DFT results

| Crystal | Space group | Case | Theory | Remark | Result |
|---|---|---|---|---|---|
| In3Ga3As2Sb4 | Pmm2, #25 | silicon-on-gallium substitution (Si_Ga) (site 1 of 3), 1 in 6 | DFT-PBEsol | doubtful | ΔE_sub 1.02 eV |
| Ru3PtAl4 | R-3m, #166 | neutral aluminum antisite on the ruthenium site (Al_Ru) (8-fold site), 32-atom cell, from the pure elements | DFT-r2SCAN | - | formation energy 0.80 eV |
| A15 W | - | calcium substitutional (Ca_W) (12-fold site), 1 in 32 | DFT-PBEsol | - | ΔE_sub 4.61 eV |
| AlBrI2 | Cm, #8 | neutral iodine vacancy (V_I) (2-fold site), 36-atom cell | optPBE-vdW | - | net spin magnetic moment per cell 0.999 μ_B; largest on-site spin moment 0.093 μ_B |
| YRhSb | F-43m | (110) surface, 6.9 Å film | AM05 | - | work function Φ 3.19 eV |
| rock salt HfN | Fm-3m, #225 | cadmium-on-hafnium substitution (Cd_Hf), 3.7% Cd | rev-vdW-DF2 | - | DOS within ~0.4 eV of EF 0.266 states/eV per atom |
| Cs2CaI4 | I4/mmm | (100) surface, 12.1 Å film | DFT-r2SCAN | - | ionization potential 5.75 eV |
| HfPtNiIn | - | (110) film, about 9 Å thick, with Sn for the outermost In | optB88-vdW | - | DOS within ~0.2 eV of EF 0.662 states/eV per atom |
| Rh4PdGa5 | P4/mmm, #123 | - | DFT-r2SCAN | - | DOS within ~0.2 eV of EF 0.319 states/eV per atom |
| 1T-SnS2 | - | two-dimensional (2D) nanosheet, 2 layers | PBEsol+D3 | - | conduction-band effective mass 0.38 m₀ |
| (001)-oriented trirutile Li2GeF6 surface | - | 8.8 Å film | HISS | - | CBM depth below vacuum 1.08 eV |
| In3Au2Sb3P2 | C2/m, #12 | - | MACE-MPA-0 (machine-learned potential) | - | formation energy from the elements 0.02 eV atom⁻¹ |
| (101)-oriented LaCoSb2 surface | P4/nmm, #129 | 8.0 Å film | DFT-PBEsol | - | net magnetic moment μ 0.09 μB per atom |
| In2GaAl3N6 | R3, #146 | neutral indium vacancy (V_In) (site 1 of 2), 48-atom cell | HISS | - | calculated gap between the highest occupied and lowest unoccupied levels 1.171 eV; net spin magnetic moment per cell 3 μ_B; largest on-site spin moment 0.625 μ_B |
| brownmillerite-type Ca2Al2O5 | - | ruthenium-on-aluminum substitution (Ru_Al) (4-fold site), 1 in 8 | DD-RSH-CAM | - | calculated gap between the highest occupied and lowest unoccupied levels 4.851 eV; net spin magnetic moment per cell 3 μ_B; largest on-site spin moment 1.918 μ_B |
| (10-10)-oriented Zr3O surface | R-3c, #167 | 6.5 Å film | r2SCAN+rVV10 | - | work function Φ 3.12 eV |